Q: What does HSE06 give for a (11-20) slab of trigonal TaV3Ga2C2 [P3m1] (7.4 Å thick)?
A: The work function Φ is 3.6 eV.

Task: estimate the optPBE-vdW result for I_{i}[0] in tetragonal Cs3MnI5 [I4/mcm] (periodic cell with 36 atoms).
Answer: total spin moment ms of the cell 19 μ_B and maximum atom-resolved spin moment 4.257 μ_B

Task: estimate the HSE06 result for a (001) slab of orthorhombic yttrium nickelate (10.3 Å thick).
Answer: net magnetic moment μ 0.2 μB/atom

Task: estimate the r2SCAN result for S_{O} in quadruple perovskite CaMn3V4O12 (1 of 24 replaced).
Answer: density of electronic states g(E) within roughly 0.4 eV on either side of the Fermi level 0.279 states/eV per atom, near-EF spin polarization 99.90 %, total spin moment ms of the cell 38 μ_B and maximum atom-resolved spin moment 3.898 μ_B